Calculated properties

| formula | case | method | remark | net growth per cycle (GPC) of Co at 400 °C [atoms/nm²] |
|---|---|---|---|---|
| thermal ALD of CoSi2 on Si-terminated CoSi2(111) from Co(tmeda)Cl2, then SiH3Cl | doses: 10 Pa for 2 s then 100 Pa for 10 s, with 5 s purges, tmeda: tetramethylethylenediamine | a mean-field microkinetic model on optB88-vdW//rev-vdW-DF2 (worse than guessing on published processes) | this model missed its lab check; growth from the precursor alone may be false; the precursor already loosens a ligand as it lands; the model has no sink for the precursor's carbon, so any that stays limits growth; some by-products' volatility is assumed; saturation is unsure, as dense layers rebuild the surface; self-limited growth; the amount may depend on the film's assumed reach | 22 |